AM05 gives V2AlGaO6 (space group R3) (remark: doubtful: it includes the strain energy of another functional's geometry) a ΔH_mix relative to VAlO₃ (R-3) and VGaO₃ (R-3) of 2.771 meV per atom.